crystal & symmetry & case & method & result \\
\hline
Si$_3$N$_4$ & - & N primary knock-on atom (PKA), single run in a 182-atom β-Si$_3$N$_4$ supercell at 0 K, 14.3 eV primary knock-on atom on a threefold axis with 3 Si nearest neighbours, launched roughly 3° off [-1010], 50° from head-on with one of them, on a line missing the Si atom 1.1 Å ahead by 1.3 Å & r²SCAN molecular dynamics & distance of the primary knock-on atom (PKA) from its initial position at 28.04 fs 2.12 angstrom; distance of the primary knock-on atom (PKA) from its initial position at 41.48 fs 2.21 angstrom; distance of the primary knock-on atom (PKA) from its initial position at 59.02 fs 2.21 angstrom; distance of the primary knock-on atom (PKA) from its initial position at 87.09 fs 1.91 angstrom; distance of the primary knock-on atom (PKA) from its initial position at 132.04 fs 1.28 angstrom; distance of the primary knock-on atom (PKA) from its initial position at 195.2 fs 1.42 angstrom \\
Si & Fd-3m & recoiling Si atom, bonded to 4 Si, 144-atom cell at 0 K, kicked along [1 0.28 0.54], 26° from pointing at a bonded neighbour, on a line that passes 1.0 Å from the Si atom 2.1 Å ahead, one trajectory after a recoil of 20.6 eV & r²SCAN molecular dynamics & distance of the primary knock-on atom (PKA) from its initial position at 36.37 fs 2.53 angstrom; distance of the primary knock-on atom (PKA) from its initial position at 56.44 fs 2.85 angstrom; distance of the primary knock-on atom (PKA) from its initial position at 83.03 fs 2.78 angstrom \\